First-principles data

GGA-PBE gives the (0001) surface plane of hexagonal GeO2 (13.4 Å thick film) an ionization potential of 8.34 eV.
r2SCAN+rVV10 gives the (11-20) surface of MgCdSe2 (R3m) (10.8 Å film) an ionization potential of 6.20 eV.
r²SCAN predicts that the (100) surface plane of orthorhombic Al2As3Ga (Imm2, no. 44) (10.2 Å thick film) has an ionization potential of 5.49 eV.
GGA-PBE gives the (110) surface plane of cubic H3La (9.8 Å thick film) an ionization potential of 2.46 eV.
r²SCAN gives the (111) surface plane of cubic Ag2O (Pn-3m, no. 224) (8.1 Å thick film) an ionization potential of 5.16 eV.
HSE06@PBE gives the (10-10) surface plane of 4H-CSi (H-capped slab of thickness 5.3 Å) an ionization potential of 5.74 eV.
PBE+D3(BJ) predicts that the (010) surface plane of orthorhombic ordered Mg0.25Cd0.75O (Amm2, no. 38) (13.0 Å thick film) has an ionization potential of 5.53 eV.
r²SCAN predicts that the (11-20) surface plane of alpha-AlLiO2 (R-3m, no. 166) (5.7 Å thick film) has an ionization potential of 6.31 eV.